{"compound": "Ru2P2SeS", "space_group": "P21, No. 4", "method": "DFT-r2SCAN", "E_f [eV/atom]": -0.72}
{"compound": "Ga3AsTe3", "space_group": "Cm, No. 8", "method": "r2SCAN+rVV10", "ρ [g/cm3]": 5.59, "energy relative to the most stable decomposition products [meV atom⁻¹]": 22, "cohesive energy [eV/atom]": 3.19, "electronic density of states at the Fermi level N(EF) [per eV per atom]": 0.01}
{"compound": "CsPbO(CO3)", "space_group": "P-6, No. 174", "method": "DFT-r2SCAN", "volume per atom [Å^3/atom]": 17.2}
{"compound": "ZrFe2Co4P4", "space_group": "Amm2, No. 38", "method": "DFT-r2SCAN", "net spin moment [μB per atom]": 0.33}
{"compound": "PdMoF5", "space_group": "Amm2, No. 38", "method": "r2SCAN+U", "ρ [g/cm3]": 4.21, "energy relative to the most stable decomposition products [meV atom⁻¹]": 167}
{"compound": "Cs2CrP2", "space_group": "Cmcm, No. 63", "method": "r2SCAN+rVV10", "volume per atom [Å^3/atom]": 31.6}
{"compound": "Fe2B2O5", "space_group": "P-1, No. 2", "method": "r2SCAN+U", "conduction-band-edge exchange splitting ΔEex [eV]": 0.00}
{"compound": "PNHBr5", "space_group": "Cm, No. 8", "method": "r2SCAN+D4", "volume per atom [Å^3/atom]": 30.9}
{"compound": "ZnCN2", "space_group": "I-4m2", "method": "DFT-HSE06", "computed Eg^dir [eV]": 4.99}
{"compound": "K2Ni3Te4", "space_group": "Fmmm, No. 69", "method": "DFT-HSE06", "computed Eg^dir [eV]": 1.32}
{"compound": "LaY3S6", "space_group": "P21/m, No. 11", "method": "DFT-r2SCAN", "volume per atom [Å^3/atom]": 24.1}
{"compound": "Co2Al2Si", "space_group": "P-4c2, No. 116", "method": "DFT-PBE", "E_f [eV/atom]": -0.41}